DFT results

Calculations on an O atom (bonded to 1 In, 2 Ga and 1 Zn; to 1 In, 1 Ga and 1 Zn without the defect; 2.48 Å from the defect) at an O vacancy holding two H (charge 0; as two H on metals; the missing O was bonded to 3 Ga; nearest metals Ga at 1.6 Å, Ga at 2.1 Å, Ga at 2.8 Å, Ga at 2.9 Å and Zn at 3.3 Å) in a-InGaZnO4 model prepared by cooling at 3 K/ps with DFT (r2SCAN) (remark: not checked against measurements; a learned potential made the glass; includes a lasting rearrangement of the glass; with the core hole its sign may differ) yield an O 1s XPS binding energy shift (initial-state approximation) referenced to the mean of all O sites in the defect-free film of -0.02 eV and a ΔE_B(O 1s, initial state) with respect to the same site in the defect-free cell of -0.20 eV. Calculations on an O atom (bonded to 2 In and 1 Zn; to 3 In and 1 Zn without the defect; 2.07 Å from the defect) at interstitial H (charge -1; as a hydroxyl; nearest metals In at 2.4 Å, In at 2.6 Å, Zn at 2.6 Å, In at 2.6 Å and In at 3.3 Å) in amorphous indium gallium zinc oxide with an atomic ratio of In:Ga:Zn = 2:1:1 with DFT (r2SCAN) (remark: not checked against measurements; a learned potential made the glass; it may ionize in a larger cell; metals trap two of the electrons, and in HSE06 such forms are almost never as stable as charge +1; without the cell's charged background, about 0.2 eV higher per unit of positive charge; with the core hole its sign may differ) yield an O 1s XPS binding energy shift (initial-state approximation) referenced to the mean of all O sites in the defect-free film of -0.53 eV and a ΔE_B(O 1s, initial state) with respect to the same site in the defect-free cell of -0.41 eV. With DFT (r2SCAN), we obtain for an O atom (bonded to 4 Zn; 3.61 Å from the defect) at interstitial H (charge +1; as a hydroxyl; nearest metals Zn at 2.5 Å, Zn at 2.5 Å, Zn at 2.6 Å, Zn at 2.6 Å and Zn at 2.6 Å) in amorphous ternary oxide containing indium and zinc in a mole ratio of 1 to 3 (remark: not checked against measurements; a learned potential made the glass; includes a lasting rearrangement of the glass; without the cell's charged background, about 0.2 eV higher per unit of positive charge; with the core hole its sign may differ) an O 1s XPS binding energy shift (initial-state approximation) referenced to the mean of all O sites in the defect-free film of -0.37 eV and a ΔE_B(O 1s, initial state) with respect to the same site in the defect-free cell of 0.01 eV. Calculations on an O atom (bonded to 1 In and 3 Zn; 3.43 Å from the defect) at interstitial H (charge +1; as a hydroxyl; nearest metals Zn at 2.5 Å, Zn at 2.5 Å, Zn at 2.5 Å, Zn at 2.6 Å and Zn at 2.7 Å) in amorphous In-Zn oxide (In:Zn = 1:5) with DFT (r2SCAN) (remark: not checked against measurements; a learned potential made the glass; without the cell's charged background, about 0.2 eV higher per unit of positive charge; with the core hole its sign may differ) yield an O 1s XPS binding energy shift (initial-state approximation) referenced to the mean of all O sites in the defect-free film of 0.21 eV and a ΔE_B(O 1s, initial state) with respect to the same site in the defect-free cell of 0.01 eV. Calculations on an O atom (bonded to 2 Ga and 1 Zn; 2.84 Å from the defect) at an O vacancy holding one H (charge -1; as H on metal; the missing O was bonded to 3 Ga; nearest metals Ga at 1.6 Å, Ga at 1.8 Å, Ga at 2.1 Å, Ga at 3.4 Å and Ga at 3.6 Å) in amorphous indium gallium zinc oxide with an atomic ratio of In:Ga:Zn = 1:3:2 with DFT (r2SCAN) (remark: not checked against measurements; a learned potential made the glass; metals trap two of the electrons, and in HSE06 such forms are almost never as stable as charge +1; without the cell's charged background, about 0.2 eV higher per unit of positive charge; with the core hole its sign may differ) yield an O 1s XPS binding energy shift (initial-state approximation) referenced to the mean of all O sites in the defect-free film of -0.53 eV and a ΔE_B(O 1s, initial state) with respect to the same site in the defect-free cell of -0.27 eV. With DFT (r2SCAN), we obtain for an O atom (bonded to 4 In; to 3 In without the defect; 3.63 Å from the defect) at interstitial H (charge -1; as a hydroxyl; nearest metals In at 2.4 Å, Zn at 2.6 Å, In at 2.8 Å, In at 2.8 Å and In at 3.1 Å) in amorphous indium gallium zinc oxide with an atomic ratio of In:Ga:Zn = 4:1:1 (remark: not checked against measurements; a learned potential made the glass; metals trap two of the electrons, and in HSE06 such forms are almost never as stable as charge +1; includes a lasting rearrangement of the glass; without the cell's charged background, about 0.2 eV higher per unit of positive charge; with the core hole its sign may differ) an O 1s XPS binding energy shift (initial-state approximation) referenced to the mean of all O sites in the defect-free film of -0.41 eV and a ΔE_B(O 1s, initial state) with respect to the same site in the defect-free cell of 0.07 eV. With DFT (r2SCAN), we obtain for an O atom (bonded to 3 In and 1 Ga; 3.81 Å from the defect) at interstitial H (charge -1; as a hydroxyl; nearest metals Ga at 2.4 Å, In at 2.4 Å, Zn at 2.6 Å, In at 2.8 Å and In at 3.1 Å) in amorphous In-Ga-Zn oxide (In:Ga:Zn = 10:1:1) (remark: not checked against measurements; a learned potential made the glass; metals trap two of the electrons, and in HSE06 such forms are almost never as stable as charge +1; includes a lasting rearrangement of the glass; without the cell's charged background, about 0.2 eV higher per unit of positive charge; with the core hole its sign may differ) an O 1s XPS binding energy shift (initial-state approximation) referenced to the mean of all O sites in the defect-free film of 0.25 eV and a ΔE_B(O 1s, initial state) with respect to the same site in the defect-free cell of 0.19 eV. With DFT (r2SCAN), we obtain for an O atom (bonded to 2 In and 2 Zn; 2.84 Å from the defect) at an O vacancy (charge +2; the missing O was bonded to 1 Ga and 2 Zn; nearest metals Zn at 2.4 Å, Ga at 2.5 Å, Zn at 2.7 Å, Zn at 3.0 Å and Zn at 3.4 Å) in amorphous indium gallium zinc oxide with an atomic ratio of In:Ga:Zn = 5:1:3 (remark: not checked against measurements; a learned potential made the glass; includes a lasting rearrangement of the glass; without the cell's charged background, about 0.2 eV higher per unit of positive charge; with the core hole its sign may differ) an O 1s XPS binding energy shift (initial-state approximation) referenced to the mean of all O sites in the defect-free film of 0.65 eV and a ΔE_B(O 1s, initial state) with respect to the same site in the defect-free cell of 0.40 eV. Calculations on an O atom (bonded to 2 Ga and 1 Zn; 2.32 Å from the defect) at interstitial H (charge -1; as a hydroxyl; nearest metals In at 2.7 Å, In at 2.8 Å, In at 2.8 Å, Ga at 2.9 Å and Zn at 3.3 Å) in amorphous indium gallium zinc oxide with an atomic ratio of In:Ga:Zn = 3:1:2 with DFT (r2SCAN) (remark: not checked against measurements; a learned potential made the glass; it may ionize in a larger cell; metals trap two of the electrons, and in HSE06 such forms are almost never as stable as charge +1; without the cell's charged background, about 0.2 eV higher per unit of positive charge; with the core hole its sign may differ) yield an O 1s XPS binding energy shift (initial-state approximation) referenced to the mean of all O sites in the defect-free film of 0.16 eV and a ΔE_B(O 1s, initial state) with respect to the same site in the defect-free cell of 0.24 eV.